DFT results

| Formula | Functional | Remark | Reactant Sn-Cl distance to the leaving group [angstrom] | Total Wiberg-Mayer bond order to the leaving ligand | Relaxed force constant of the dissociating bond [N/m] | q_Bader(leaving ligand) in the reactant [e] | non-ZPE-corrected dissociation energy to fragments in their unrelaxed geometries [kJ/mol] |
|---|---|---|---|---|---|---|---|
| gas-phase reaction SnCl3(OSiH3) → SnCl2(OSiH3) + Cl | PBE0-D3(BJ) | - | 2.295 | 0.84 | 245 | -0.53 | 359 |
| gas-phase reaction SnMeCl3 → SnMeCl2 + Cl | PBE0-D3(BJ) | - | 2.311 | 0.83 | 232 | -0.56 | 378 |
| gas-phase reaction SnCl3(OEt) → SnCl2(OEt) + Cl | PBE0-D3(BJ) | - | 2.304 | 0.82 | 236 | -0.54 | 362 |
| gas-phase reaction SnCl3(NMe2) → SnCl2(NMe2) + Cl | PBE0-D3(BJ) | - | 2.319 | 0.80 | 220 | -0.56 | 350 |
| gas-phase reaction SnCl → Sn + Cl | PBE0-D3(BJ) | spin-orbit coupling is treated only roughly | 2.369 | 1.02 | 193 | -0.62 | 386 |